ZrTi3Co4Si4 (I4mm); r²SCAN; formation energy: -0.72 eV per atom
ScTiRe4 (F-43m); LDA (remark: doubtful: it includes the strain energy of another functional's geometry); formation energy: -0.19 eV per atom
ZrRuAg2 (I4/mmm); HSE06; formation energy: -0.14 eV per atom
TiRh2Ga (I4/mmm); PET-OMat-S (machine-learned potential); formation energy: -0.87 eV per atom
In5NP4 (R3m); r²SCAN+SOC; formation energy: -0.21 eV per atom
SrMgIn3 (I-4m2); HSE06 (remark: doubtful: it includes the strain energy of another functional's geometry); formation energy: -0.38 eV per atom
Hf3Te2SeH3I3 (Cm); r²SCAN (remark: doubtful: it includes the strain energy of another functional's geometry); formation energy: -0.97 eV per atom
TaZn2Al (P4/mmm); r²SCAN+SOC; formation energy: -0.20 eV per atom
scheelite-type CaWO4; r²SCAN+D3(BJ); formation energy: -2.90 eV per atom; vs observed: formation enthalpy = -392.5 kcal/mol (298 K)
Lu4SiGe3S4 (I-42m); MACE-MPA-0 (machine-learned potential); formation energy: -1.29 eV per atom
SnMoS4 (Pm); rVV10; formation energy: -0.44 eV per atom
ZnGeS2 (P3m1); vdW-DF3-opt1; formation energy: -0.59 eV per atom